Calculated properties

compound	symmetry	system	functional	specific surface energy [J m⁻²]
Ru<sub>3</sub>Cr (100)	Imm2, orthorhombic	5.3 Å film	PBEsol	3.53